We ran HSE06 ΔSCF on r²SCAN geometries on interstitial H next to interstitial H in wurtzite AlN (P63mc) (charge 0, atom: N with 4 Al at 1.87 to 1.92 Å, 2.1 Å from the defect) (remark: such values missed their lab check) and found that its N 1s core-level shift relative to the perfect crystal is -0.11 eV.

When a Zn atom (neighbours O at 1.92, 1.94, 2.04 and 2.13 Å; nearest metal Ga at 3.02 Å) in amorphous InGaZnO_x (In/Ga/Zn molar ratio 3/2/1) (defect-free, quenched sample 2) is calculated with LAK ΔSCF on r²SCAN geometries (remark: not checked against measurements; a learned potential made the glass), the Zn 2p binding energy relative to the average for zinc in the defect-free film is 0.25 eV.

We ran scalar-relativistic r²SCAN on a free pair of neutral sulfur and palladium atoms (lowest electronic state found, head-on collision, by centre-of-mass energy) (remark: not checked against measurements) and found that its distance of closest approach at 1000 eV is 0.551 Å and its distance of closest approach at 3000 eV is 0.377 Å.

When the reaction MoCl5 → MoCl4* + Cl* at a full inhibitor layer of trimethylamine (bound by NMe3 → C3H8N* + ½ H2; 3.3 per nm²) on clean Mo(110) (1.54 nm² cell, gas at 10 Pa) is calculated with transition-state theory on rev-vdW-DF2//r²SCAN+rVV10 (remark: not checked against measurements; the inhibitors move aside, over an unknown barrier; with estimated vibrations), the Arrhenius activation energy of the surface reaction starting from the adsorbed state at 400 °C is 0.10 eV, the log10(k/s⁻¹) from the adsorbed state at 400 °C is 12.5, the log10 of the reverse rate constant in s⁻¹ at 400 °C is 11.0 and the log10 of the one-way (forward) rate per site in s⁻¹ at 400 °C, with no reverse reaction is 4.1.